crystal, symmetry, case, theory, remark, result
amorphous Ga-Zn mixed oxide with a molar Ga-to-Zn ratio of 2:1, -, "O atom (bonded to 2 Ga and 1 Zn; 2.77 Å from the defect) at interstitial H (charge -1; as a hydroxyl; nearest metals Zn at 2.2 Å, Zn at 2.5 Å, Ga at 2.5 Å, Ga at 2.7 Å and Ga at 2.7 Å)", LAK on r2SCAN geometries, such values missed their lab check; a learned potential made the glass; the structure isn't a minimum in HSE06; metals trap two of the electrons; includes a lasting rearrangement of the glass, ¹⁷O QCC (C_Q) -3.85 MHz
single Pt adatom on the Rh(110) surface, -, -, GGA-PBEsol, -, energy change upon incorporation by exchange with a surface atom 0.135 eV
3C-gallium phosphide, -, "pair made of Te incorporated on the P sublattice and a vacancy on the Ga sublattice, charge +1, spin 3/2, about C3v symmetry, nucleus: Ga with 4 P at 2.35 to 2.36 Å, 2.35 Å from the atom with the most spin, mean of 6 alike", DD-PBE0 on HSE06 geometries, the ground state is unsure, spin density integrated over the atom's Voronoi cell 0.009 electrons
"antiparallel, AbC CbA-stacked bilayer with CdCl₂ over HfSe₂", -, "sites lettered from the bottom, anions in capitals, strained to a common lattice", rev-vdW-DF2, not checked against measurements, "out-of-plane potential difference (top minus bottom, in vacuum) 68.6 mV"
Mg-Hf co-doped wurtzite GaN with 16.7% Mg and 16.7% Hf on the cation sites, -, "(0001) film at -2% biaxial strain, one quasi-random Ga32Mg8Hf8N48 cell, uniform polarization reversal through the layered hexagonal structure", HSE06 on r2SCAN+rVV10 geometries, -, calculated bandgap (at the transition state) 2.70 eV
"(110) surface of molybdenum, initially bare, with 4.8 bromine atoms added per square nanometer", -, "recoil ejection of MoBr from the surface, kick along the outward normal to the group MoBr as a whole with ligands that it shared with its neighbours, which has 10 Mo-Mo and 2 Br-Mo bonds to the surface and whose Mo lies 2.13 Å below the highest atom, 0.84 nm² cell at 0 K", r²SCAN, this method missed its lab check on differences between elements' cohesive energies, single-point removal energy of neutral MoBr with no geometry optimization 8.43 eV
amorphous Ga-Zn oxide (Ga:Zn = 1:1), -, "O atom (bonded to 2 Ga; 3.99 Å from the defect) at an O vacancy holding one H (charge -1; as H on metal; the missing O was bonded to 2 Ga and 1 Zn; nearest metals Zn at 1.7 Å, Ga at 1.7 Å, Ga at 2.1 Å, Zn at 3.4 Å and Ga at 3.5 Å)", HSE06 on r2SCAN geometries, such values missed their lab check; a learned potential made the glass; metals trap two of the electrons, ¹⁷O QCC (C_Q) -6.34 MHz
ordered Mg₀.₇₅Cd₀.₂₅Te, "P4̄3m, #215", "Nb incorporated on the Mg sublattice, an ordered alloy", r2SCAN+rVV10, -, dNN(Nb–Te) at q = +3 2.66 Å; off-centre displacement of the Nb atom at charge +3 0.01 Å; dNN(Nb–Te) at q = +2 2.72 Å; off-centre displacement of the Nb atom at charge +2 0.01 Å; dNN(Nb–Te) at q = +1 2.78 Å; off-centre displacement of the Nb atom at charge +1 0.00 Å
polar orthorhombic (Pca21) Hf0.5Zr0.5O2 with Ba on 6.25% of the cation sites and compensating vacancies on 3.12% of the O sites, -, "(111) film at -2% biaxial strain, one quasi-random Hf15Zr15Ba2O62 cell, uniform polarization reversal with oxygen crossing the cation planes, through Pbcm", DFT-LDA, not checked against measurements, "activation barrier for ferroelectric switching 108.2 meV per formula unit; reaction energy of polarization switching, E_final − E_initial, without dopant rearrangement -5.8 meV per formula unit; ½ΔP on switching, c-axis component 57.4 μC cm⁻²"
amorphous In2O3, -, "In atom (bonded to 6 O; 3.08 Å from the defect) at an O vacancy holding two H (charge 0; as two H on metals; the missing O was bonded to 4 In; nearest metals In at 2.0 Å, In at 2.2 Å, In at 2.3 Å, In at 2.4 Å and In at 3.3 Å)", HSE06 on r2SCAN geometries, "such values missed their lab check, which had only other elements; a learned potential made the glass", quadrupole coupling constant C_Q of ¹¹⁵In -132 MHz
gas-phase ligand exchange Ir(acac)(cod) + Al(CH3)3 → Ir(CH3)(cod) + Al(acac)(CH3)2, -, "acac: acetylacetonate, cod: 1,5-cyclooctadiene", transition-state theory with Eckart tunneling on ωB97M-V//ωB97X-D3(BJ), "not checked against measurements; a lower saddle may exist; overstated, as the saddle lies below the reactants; the pair may be trapped as a complex", log10 of the ratio of reaction rate to collision rate at 100 °C in the high-pressure limit -0.1; log10 of the ratio of reaction rate to collision rate at 200 °C in the high-pressure limit -0.9; log10 of the ratio of reaction rate to collision rate at 300 °C in the high-pressure limit -1.8; log10 of the ratio of reaction rate to collision rate at 400 °C in the high-pressure limit -2.5
amorphous In-Zn mixed oxide with a molar In-to-Zn ratio of 2:1, -, "O atom (bonded to 4 In; 2.77 Å from the defect) at interstitial H (charge -1; as H on metal; nearest metals In at 1.8 Å, Zn at 2.2 Å, Zn at 2.5 Å, In at 2.7 Å and In at 3.0 Å)", HSE06 on r2SCAN geometries, such values missed their lab check; a learned potential made the glass; usually not the lowest form at this charge; includes a lasting rearrangement of the glass, ¹⁷O QCC (C_Q) 2.30 MHz